| compound | symmetry | system | functional | remark | result |
|---|---|---|---|---|---|
| titanium disulfide | P3̄m1, No. 164 | 2D form, 3 monolayers | LDA | - | WF 6.09 eV |
| Ti₃Cu₂Al | Pmmn, No. 59 | (010)-oriented surface, film thickness 8.3 Å | LDA | - | electronic density of states near the Fermi level (within about 0.2 eV) 1.012 states/eV per atom |
| Zr₆CN₃ | R3, No. 146 | V_N⁰ center (site 1 of 3), 30-atom cell, chemical potentials of the pure elements | GGA-PBE | - | E_f 3.51 eV |
| NiCuAl₂ | Cm, No. 8 | (010)-oriented surface, film thickness 4.4 Å | BLYP | doubtful: it includes the strain energy of another functional's geometry | surface energy 1.28 J/m^2 |
| Ga₃ScAl₂N₆ | P31m, No. 157 | (101̄0)-oriented surface, film thickness 9.8 Å | PET-OMat-S (machine-learned potential) | - | surface energy 1.91 J/m^2 |
| Ni₃Al₄ | C2/m, No. 12 | (001)-oriented surface, film thickness 13.5 Å | EAM (force field) | - | surface energy 1.64 J/m^2 |
| RuRh | C2 | (100) surface, 9.1 Å film | r²SCAN | doubtful: it includes the strain energy of another functional's geometry | surface energy 2.91 J/m^2 |
| InGa₃Al₂N₆ | P3m1, No. 156 | - | GGA-PBEsol | - | cell parameter a 3.203 Å; c-axis length 15.82 Å |